DFT results

Mg<sub>3</sub>Y<sub>3</sub>CuSi<sub>2</sub>(10-10) surface (P-62m, #189), 6.2 Å thick by GGA-PBEsol => electron work function 3.11 eV
PbSe<sub>2</sub>(100) surface (I4/mcm, #140), 9.6 Å thick by GGA-PBEsol (remark: doubtful) => electron work function 4.68 eV
BaInP(100) surface (Pnma, #62), 7.6 Å thick by HSE => electron work function 3.23 eV
Zr<sub>2</sub>Co<sub>2</sub>Sn(100) surface (P4/mbm, #127), 3.5 Å thick by GGA-PBEsol => electron work function 3.47 eV
SrIr<sub>2</sub>As<sub>2</sub>(100) surface (I4/mmm, #139), 4.0 Å thick by TM => electron work function 4.50 eV
Pd<sub>3</sub>In(311) surface (Pm-3m, #221), 3.6 Å thick by r²SCAN => electron work function 4.59 eV
AuCu(110) surface (Pm-3m, #221), 6.5 Å thick by r²SCAN => electron work function 4.95 eV
ZrPtGe(001) surface (Pnma, #62), 3.8 Å thick by HSE => electron work function 3.69 eV
CoPdNi(100) surface (C2/m, #12), 21.3 Å thick by HISS => electron work function 4.36 eV
Ag<sub>3</sub>Cu<sub>7</sub>(110) surface (P4mm, #99), 3.9 Å thick by DFT-LDA => electron work function 5.05 eV
PdNiGe(10-10) surface (P-62m, #189), 16.1 Å thick by HSE => electron work function 4.60 eV
Sc5SiS4 (I4/m), (110) surface, 5.8 Å film by HSE12s => electron work function 2.64 eV
VPd<sub>3</sub>(0001) surface (P6<sub>3</sub>/mmc, #194), 6.6 Å thick by r²SCAN => electron work function 4.69 eV
Mg8Pd2Sn3 (Cmmm), (100) surface, 8.7 Å film by GGA-PBEsol => electron work function 4.00 eV
U2Co2In (P4/mbm), (100) surface, 3.7 Å film by HSE => electron work function 3.37 eV
Pt8Ge (I4/mmm), (100) surface, 12.4 Å film by HSE => electron work function 5.07 eV
NiAuIn4 (P4/mmm), (101) surface, 3.7 Å film by HSE12 => electron work function 3.94 eV
CoCuSn4 (P4/mmm), (101) surface, 14.4 Å film by OFR2 => electron work function 4.25 eV
HfTa<sub>4</sub>Si<sub>3</sub>(101) surface (I4/mcm, #140), 11.3 Å thick by r2SCAN+SOC => electron work function 4.10 eV
ScRh6Ga5 (Cmmm), (010) surface, 12.8 Å film by optB88-vdW => electron work function 5.12 eV
CaRh<sub>2</sub>Ge<sub>2</sub>(100) surface (P4/nmm, #129), 4.2 Å thick by DFT-LDA => electron work function 4.23 eV
Ca<sub>4</sub>LaSe<sub>5</sub>, (001)-oriented slab, slab thickness ca. 15 Å, Miller indices {100} in the underlying cubic lattice, Zn substitution at the outermost Ca positions by GGA-PBEsol (remark: doubtful) => electron work function 5.32 eV
FeCo3Pd2 (P3m1), (11-20) surface, 3.9 Å film by HSE => electron work function 4.37 eV
HfMoSn<sub>2</sub>Se<sub>8</sub> (C2/m, #12), two-dimensional (2D) nanosheet, 2-layer slab by DFT-LDA (remark: not the ground state; doubtful) => electron work function 5.84 eV